Simulation summary

| compound | space group | system | theory | calculated bandgap energy [eV] |
|---|---|---|---|---|
| rock salt potassium hydride | - | - | HSE06@PBE | 4.48 |
| In3GaS4 | - | sheet, +0.5% biaxial strain in its plane | PBE+D3 | 2.01 |
| Na4CaCS | P-6m2 | +1.5% shear strain between [11-20] and [0001] | DFT-PBE | 0.00 |
| CoAg3 | Pmm2, orthorhombic | +3% uniaxial strain along [100], other dimensions held | PW91 | 0.00 |